Simulation summary

Calculations on CaPt2Au4 in I4/mmm with r2SCAN meta-GGA yield a states at Fermi level with spin-orbit coupling of 0.41 per eV per atom.

With r2SCAN meta-GGA, we obtain for intermetallic Pt₂Cu₅Zn in Pbam a states at Fermi level with spin-orbit coupling of 0.21 per eV per atom and a cohesive energy with spin-orbit coupling of 4.15 eV/atom.

Calculations on Fe₂Co₂NiIrAl₂ in P4̄m2 with r2SCAN meta-GGA yield a states at Fermi level with spin-orbit coupling of 0.39 per eV per atom and a cohesive energy with spin-orbit coupling of 5.03 eV/atom.

Calculations on intermetallic Mg₃In₂Sn in Cmmm with r2SCAN meta-GGA yield a states at Fermi level with spin-orbit coupling of 0.36 per eV per atom.

With r2SCAN meta-GGA, we obtain for intermetallic V₃CrPt₁₂ in P4/mmm a states at Fermi level with spin-orbit coupling of 0.95 per eV per atom and a cohesive energy with spin-orbit coupling of 5.42 eV/atom.

With r2SCAN meta-GGA, we obtain for Mg2ScHf3N6 in C2/m a states at Fermi level with spin-orbit coupling of 0.11 per eV per atom and a cohesive energy with spin-orbit coupling of 6.33 eV/atom.

Calculations on iridium zinc aluminum boride (Ir₅Zn₂AlB₂) in P4/mbm with r2SCAN meta-GGA yield a states at Fermi level with spin-orbit coupling of 0.24 per eV per atom and a cohesive energy with spin-orbit coupling of 5.47 eV/atom.

Calculations on SrIr2Ge2 in I4/mmm with r2SCAN meta-GGA yield a states at Fermi level with spin-orbit coupling of 0.24 per eV per atom.

With r²SCAN+rVV10, we obtain for lanthanum bismuth antimonide (LaBi₂Sb) in P4/mmm a states at Fermi level with spin-orbit coupling of 0.68 per eV per atom.

Calculations on intermetallic CaLa₂Au₆ in P6/mmm with r2SCAN meta-GGA yield a states at Fermi level with spin-orbit coupling of 0.69 per eV per atom.

Calculations on Sc₄Sb₂TeSe in P2/m with r2SCAN meta-GGA yield a states at Fermi level with spin-orbit coupling of 0.50 per eV per atom.

Calculations on hafnium tantalum aluminum boride (Hf₂TaAlB₈) in P6/mmm with r2SCAN meta-GGA yield a states at Fermi level with spin-orbit coupling of 0.16 per eV per atom and a cohesive energy with spin-orbit coupling of 6.75 eV/atom.